{"compound": "substitutional Zn on an Hf site near the amorphous HfO2/amorphous InGaZn4O7 interface", "system": "z = 5.9 Å into a-HfO2 (z = 0 at interface 1), bonding neighbors: 6 O", "method": "TASK", "remark": "one site in one model; includes a wider rearrangement of the stack; involves a charge at which the stack's own anions bond to each other; not converged with the cell's size; the same calculation in HSE06 missed its lab check", "thermodynamic charge-state transition energy (0/-2) measured from the valence band top of amorphous InGaZn4O7 [eV]": 0.86}